First-principles data

PBEsol on HSE06 geometries gives O on N's site next to Si on B's site in h-BN (P63/mmc) (at the measured lattice, charge -1, spin 1/2, about C1 symmetry) (remark: this charge is never the stable one) a total spin population on the B atoms of 0.33 electrons, a total spin population on the N atoms of 0.15 electrons, a total spin population on the O atoms of 0.07 electrons and a total spin population on the Si atoms of 0.44 electrons.